First-principles data

revPBE+D3(BJ) gives ordered AlSe0.5S0.5 (P-6m2) (under biaxial strain of +1.5% in the (0001) plane) an energy relative to the unstrained structure of 3.996 meV atom⁻¹ and an avg. in-plane stress (+ = tension) of 1.906 GPa.
PBE+D3(BJ) predicts that TiMoTe2Se2 (P-6m2) has a DOS within ~0.2 eV of EF of 0.504 states/eV per atom.